First-principles data

| Compound | Symmetry | Case | Method | Remark | Result |
|---|---|---|---|---|---|
| 3C-SiC | F-43m | B at the C position (BC), 3C polytype, charge 0, spin 1/2, about C1 symmetry, nucleus: B with 4 Si at 1.92 to 2.02 Å, part of the defect and with the most spin | PBEsol on HSE06 geometries | - | isotropic component of the boron-11 hyperfine interaction 10.4 MHz; dipolar hyperfine coupling T of ¹¹B (A∥ = a_iso + 2T) 16.7 MHz; ¹¹B nuclear quadrupole coupling eQV_zz/h 1.69 MHz; net spin within the atom's Voronoi cell 0.244 electrons |
| h-BN | P63/mmc | vacancy of N next to interstitial H, at the measured lattice, charge +1, spin 1/2, about Cs symmetry, nucleus: B with 3 N at 1.43 to 1.47 Å, 2.43 Å from the atom with the most spin, mean of 2 alike | r2SCAN on HSE06 geometries | this charge is never the stable one; in a test radical the isotropic part was over 25% off the all-electron value | isotropic component of the boron-11 hyperfine interaction 12.7 MHz; dipolar hyperfine coupling T of ¹¹B (A∥ = a_iso + 2T) 1.59 MHz |
| β-Si3N4 | - | B at the Si position neighboring O at the N position (BSi–ON), charge -1, spin 1/2, on the N site with 3 Si at a mean 1.74 Å, about C1 symmetry, nucleus: B with 3 N at 1.52 to 1.55 Å and 1 Si at 2.27 Å, part of the defect and with the most spin | HSE06 | this charge is never the stable one; in a test radical the isotropic part was over 25% off the all-electron value | isotropic component of the boron-11 hyperfine interaction 78.3 MHz; dipolar hyperfine coupling T of ¹¹B (A∥ = a_iso + 2T) 37.1 MHz |
| low quartz (SiO2) | - | B at the Si position neighboring N at the O position (BSi–NO), charge +1, spin 1/2, about C1 symmetry, nucleus: B with 2 O at 1.32 to 1.33 Å and 1 N at 1.54 Å, part of the defect, 1.54 Å from the atom with the most spin | r2SCAN on HSE06 geometries | in a test radical the isotropic part was over 25% off the all-electron value | isotropic component of the boron-11 hyperfine interaction -23.4 MHz; dipolar hyperfine coupling T of ¹¹B (A∥ = a_iso + 2T) 2.61 MHz |
| diamond cubic Si | Fd-3m | substitutional B dopant neighboring a C interstitial defect (B_Si–C_i), charge 0, spin 1/2, about C2v symmetry, nucleus: B with 1 C at 1.47 Å and 2 Si at 2.04 Å, part of the defect, 1.47 Å from the atom with the most spin | PBEsol on HSE06 geometries | - | isotropic component of the boron-11 hyperfine interaction -16.4 MHz; dipolar hyperfine coupling T of ¹¹B (A∥ = a_iso + 2T) -1.68 MHz; ¹¹B nuclear quadrupole coupling eQV_zz/h 4.42 MHz; net spin within the atom's Voronoi cell 0.016 electrons |